Calculated properties

We ran rev-vdW-DF2 on the reaction BH2OH* → BH2* + OH* on Mo(111) and found that its B-O distance in the transition state (breaking bond) is 2.07 Å, its magnitude of the transition state's imaginary frequency (rigid slab) is 336 cm-1, its net Bader charge on the adsorbate in the transition state is -1.07 e and its zero-point correction to the forward barrier is -0.06 eV.